Formula  System  Method  Remark  Vertical (Franck–Condon) transition level from charge state -1 to -2, above E_V of Si [eV]  Reorganization energy in the final charge state, q = -1 → -2 [eV]  Vertical (Franck–Condon) transition level from charge state -2 to -1, above E_V of Si [eV]  Reorganization energy in the final charge state, q = -2 → -1 [eV]  1D configuration coordinate offset ΔQ, charge states -1/-2 [amu^½ Å]
a Si vacancy near the interface of Hf0.5Zr0.5O2/SiO2 on Si(001)  1.7 Å into the Si from interface 1, the upper (001) face of Si against SiO2, at a site bonded to 4 Si  DFT-HSE06  one site in one model; one charge is only metastable; a nearby site is lower; a lower state of another sort isn't counted; includes a wider rearrangement of the stack; not converged with the cell's size; this method missed its lab check  1.20  0.06  0.84  0.30  4.9